DFT results

We ran PET-OMAD-S+D3(BJ) (machine-learned potential) on a two-dimensional (2D) nanosheet of diantimony trisulfide (space group C2/m, no. 12) (3 layers thick) and found that its cleaving energy is 0.55 J/m².
When a sheet of CdTeMoO6 (space group P-421m) (2 layers) is calculated with rev-vdW-DF2, the cleaving energy is 0.45 J/m².